* ordered In0.5Ga0.5As0.5Sb0.5 (Pmm2, #25), neutral In-on-As antisite defect (In_As) (site 3 of 3), pure-element reservoirs, 24-atom supercell: PET-OMat-S (machine-learned potential) defect formation energy 1.55 eV
* RbSb (P212121), (100) surface, 10.8 Å film: HISS (remark: doubtful: it includes the strain energy of another functional's geometry) surface energy 0.37 J/m²
* Co2Ni3 (I4/mmm), (110) surface, 3.4 Å film: HSEsol (remark: doubtful: the run may have ended in a false, metastable or unconverged electronic or spin state) work function 4.67 eV
* VInCsCl6 (11-20) (P312, #149), 6.5 Å slab: DFT (LDA) (remark: not the ground state) net moment 0.33 μB per atom
* GaI2 (100) (C2, #5), 8.2 Å slab: DFT (r2SCAN) calculated smallest direct gap 2.993 eV
* ordered YSc1.5In1.5N4 (C2/m, #12), Ge incorporated on the N sublattice (Ge_N) (site 3 of 5), 1 out of 16: MACE-MPA-0 (machine-learned potential) substitution energy 4.68 eV
* V2CS2 (P-3m1, #164): DFT (LDA) volume 12.8 Å³ per atom
* WTi5 (Cmmm, #65): HISS calculated band gap 0.00 eV
* TlErSe2 (11-20) (R-3m, #166), 4.1 Å slab: DFT (r2SCAN) calculated band gap 1.10 eV
* GaFe8 (110) (I4/mmm, #139), 17.9 Å slab: BEEF-vdW net moment 2.17 μB per atom
* SnTiS2Se2 (P-3m1, #164): r2SCAN+D3(BJ) lattice constant a 3.635 Å, lattice constant c 11.92 Å
* Ti3MnCr4 (Im-3m): DFT (r2SCAN) volume 12.8 Å³ per atom
* ordered Zr0.5Ti0.5NiGe (P-4m2, #115): hybrid DFT (HSE06) density 7.090 g/cm³, mean distance to the nearest neighbour 2.469 Å, mean distance from Ti to its 4 nearest neighbours 2.443 Å, mean distance from Zr to its 4 nearest neighbours 2.520 Å
* Bi2HgSn2 (100) (P4/mbm, #127), 8.6 Å slab: hybrid DFT (HSE06) (remark: doubtful) density of states within about 0.2 eV of the Fermi level 0.390 states/eV per atom
* Ga4CoRu2Sc (11-20) (R-3m, #166), 8.5 Å slab: hybrid DFT (HSE06) calculated band gap 0.00 eV
* Heusler GaMnCo2 (Fm-3m, #225), Sn incorporated on the Mn sublattice (Sn_Mn), 1 out of 8: DFT (r2SCAN) density of states within about 0.4 eV of the Fermi level 0.749 states/eV per atom, spin polarisation near the Fermi level 2.51 %, net spin moment of the cell 33.55 μB, largest spin moment on one atom 3.168 μB
* PtBr2I2 (P-1, #2), neutral I-on-Br antisite defect (I_Br) (site 1 of 2), pure-element reservoirs, 30-atom supercell: r2SCAN+D3(BJ) defect formation energy 0.21 eV
* Co7Mn3 (P4/mmm, #123): DFT (PBEsol) (remark: not the ground state; doubtful) lowest optical phonon at the zone centre (negative if imaginary) 86.34 cm⁻¹
* BaScAu (P4/nmm): hybrid DFT (HSE06) density of states within about 0.4 eV of the Fermi level 1.111 states/eV per atom
* CuPt5Mg4 (101) (P4/mmm, #123), 11.6 Å slab: r2SCAN+SOC (remark: doubtful: it includes the strain energy of another functional's geometry) surface energy 1.92 J/m²
* ZrNbSb (Pnma), neutral Sb vacancy, 24-atom cell: DFT (r2SCAN) density of states within about 0.4 eV of the Fermi level 0.567 states/eV per atom
* IrNb (Pmma, #51), Ti incorporated on the Nb sublattice (Ti_Nb) (site 2 of 2), 1 out of 12: vdW-DF-cx (remark: doubtful: it includes the strain energy of another functional's geometry) substitution energy -0.39 eV
* CoIr7 (Fm-3m, #225), Cu incorporated on the Co sublattice (Cu_Co), 1 out of 4: DFT (PBEsol) (remark: doubtful) net spin moment of the cell 8.553 μB
* AlZnTi3 (C2/c, #15), In incorporated on the Al sublattice (In_Al), 1 out of 6: hybrid DFT (HSE06) density of states within about 0.4 eV of the Fermi level 0.631 states/eV per atom
* NaKO (P3m1, #156): WC calculated band gap 1.23 eV
* CoCrO4 (Cmcm): DFT (PBEsol) net moment 0.11 μB per atom
* GaCuRhTa (F-43m, #216), neutral Ga vacancy (V_Ga), pure-element reservoirs, 32-atom supercell: DFT (PBEsol) defect formation energy 2.13 eV
* Ag3Pt2 (P42/m, #84): hybrid DFT (HSE06) (remark: doubtful: it includes the strain energy of another functional's geometry) energy of formation -0.01 eV per atom
* Ga2Ca3Ge2 (010) (Immm, #71), 8.9 Å slab: DFT (LDA) (remark: doubtful: it includes the strain energy of another functional's geometry) surface energy 1.09 J/m²
* Ba4CaZn (P4/mmm), (110) surface, 8.7 Å film: vdW-DF2 (remark: doubtful: it includes the strain energy of another functional's geometry) surface energy 0.31 J/m²
* MoZrTi2Te8, neutral Te vacancy (V_Te) (next to 2 Ti and 1 Zr) in a sheet, 24-atom supercell: DFT (PBEsol) (remark: not the ground state) density of states within about 0.4 eV of the Fermi level 0.522 states/eV per atom, spin polarisation near the Fermi level 1.43 %, net spin moment of the cell 0.187 μB, largest spin moment on one atom 0.057 μB
* TlCdZnAgS4 (I-4, #82): MACE-MPA-0 (machine-learned potential) energy of formation -0.43 eV per atom